SrGd2O4 (Pnma), interstitial Cl | r2SCAN (remark: with one O atom pushed out of its site) | volume change on inserting one Cl atom: 23.5 Å^3
monoclinic Hf3C2O (C2/m), Cl interstitial defect | r2SCAN (remark: with one O atom pushed out of its site) | volume change on inserting one Cl atom: 21.8 Å^3
hexagonal ScTaN2 (P6_3/mmc), Cl interstitial defect | r2SCAN (remark: with one N atom pushed out of its site) | volume change on inserting one Cl atom: 22.9 Å^3
Ti2In2N (R-3m), interstitial Cl | r2SCAN | volume change on inserting one Cl atom: 25.6 Å^3 | M_tot(host cell + one Cl atom) − M_tot(host cell): 0.00 μ_B
monoclinic NiPdSi2 (P2_1/m), Cl interstitial defect | r2SCAN (remark: with one Si atom pushed out of its site) | volume change on inserting one Cl atom: 26.5 Å^3
Co7Ni3 (Amm2), interstitial Cl | r2SCAN | volume change on inserting one Cl atom: 19.9 Å^3 | M_tot(host cell + one Cl atom) − M_tot(host cell): -0.27 μ_B